First-principles data

Task: estimate the r²SCAN result for fcc Ir bicrystal with an asymmetric 52.2° Σ75 boundary (3 -4 0)∥(2 -11 10) and interstitial C at the boundary (site ranked 82 of 160 from the most stable by a learned potential, 0.9 solute atoms per nm²).
Answer: shortest C-Ir distance 1.91 Å, Bader charge of the C solute -0.49 e and Voronoi volume of the C solute 11.7 Å³